Q: What does WC give for a (101) slab of NaTlO2 (I4_1/amd, No. 141) (thickness t = 12.8 Å)?
A: The ionization energy is 4.56 eV.

Q: What does r²SCAN give for Cu7Al (Fm-3m, No. 225)?
A: The lattice constant a is 7.224 Å.

Q: What does r²SCAN give for a (100) slab of Cs2NiCl5 (I4mm, No. 107) (thickness t = 10.8 Å)?
A: The ionization energy is 6.69 eV.

Q: What does r²SCAN give for a (100) slab of SrAuP (I-4m2, No. 119) (thickness t = 6.4 Å)?
A: The density of states within about 0.2 eV of the Fermi level is 0.566 states/eV per atom.